{"formula": "NH4Sb(PO4)F·H2O", "sg": "P-1, #2", "xc": "r2SCAN+rVV10 shifted to the HSE06 gap", "refractive index at long wavelengths": 1.67, "electronic permittivity": 2.80, "refractive index at 589 nm": 1.70, "birefringence at long wavelengths": 0.093, "birefringence at 589 nm": 0.104, "Abbe number": 40}
{"formula": "Li2(SH)(SeH)", "sg": "Pm, #6", "xc": "r2SCAN", "volume [Å³ per atom]": 17.1}